DFT results

When a neutral O vacancy in alpha-NaAlO2 (R-3m) (under +1.2% of biaxial strain in the (0001) plane (on the ordered crystal's own axes), 28-atom cell) is calculated with GGA-PBE, the mean outward relaxation of the nearest neighbours around the defect is 0.004 Å and the maximum change in position of a host atom is 0.013 Å.

We ran GGA-PBEsol on a neutral missing tellurium atom in BeGeCTe (I212121, #24) (+3% biaxial epitaxial strain on (010) (ordered-phase indexing), 32-atom simulation cell) and found that its mean outward relaxation of the nearest neighbours around the defect is -0.205 Å and its maximum change in position of a host atom is 0.444 Å.

When a neutral Se-on-S antisite in 2H-MoSSe (P63mc) (24-atom cell) is calculated with rev-vdW-DF2, the mean outward relaxation of the nearest neighbours around the defect is 0.027 Å and the maximum change in position of a host atom is 0.027 Å.

When neutral arsenic on the antimony site in Ga3Al3As5Sb (P3m1, #156) (simulation box of 48 atoms) is calculated with r²SCAN, the mean outward relaxation of the nearest neighbours around the defect is -0.120 Å and the maximum change in position of a host atom is 0.142 Å.

We ran GGA-PBEsol on a neutral lattice vacancy in fcc K (simulation box of 27 atoms) and found that its mean outward relaxation of the nearest neighbours around the defect is -0.044 Å and its maximum change in position of a host atom is 0.044 Å.

We ran GGA-PBEsol on a neutral missing tantalum atom in ordered TaAs0.5P0.5 (P-6m2, #187) (simulation box of 36 atoms) and found that its mean outward relaxation of the nearest neighbours around the defect is -0.018 Å and its maximum change in position of a host atom is 0.060 Å.

We ran GGA-PBE on a neutral missing oxygen atom (next to 2 Li and 1 Ta) in ordered LiTa0.5Nb0.5O3 (Amm2, #38) (simulation box of 30 atoms) and found that its mean outward relaxation of the nearest neighbours around the defect is 0.546 Å and its maximum change in position of a host atom is 0.743 Å.

When a neutral missing iron atom in KFeSe2 (C2/c, #15) (simulation box of 32 atoms) is calculated with GGA-PBEsol, the mean outward relaxation of the nearest neighbours around the defect is -0.169 Å and the maximum change in position of a host atom is 0.695 Å.